Calculations on the reaction SiMe3(NMe2) → SiMe3* + NMe2* (SiMe3(NMe2) = (dimethylamino)trimethylsilane) on bare Mo(110) (1.12 nm² cell) with optB88-vdW//r2SCAN+rVV10 (remark: not checked against measurements) yield a reaction energy with the products still adsorbed, referenced to the separated reactants of -2.08 eV.
Calculations on dissociation of adsorbed Ru(cyclo[C(CHCH3)CHCHCHCHCH]) into Ru* and cyclo[C(CHCH3)CHCHCHCHCH]* on Ru(10-11) with optB88-vdW//rev-vdW-DF2 (remark: this method puts whole depositions too far uphill) yield a ΔE of reaction with adsorbates at infinite separation of -0.23 eV.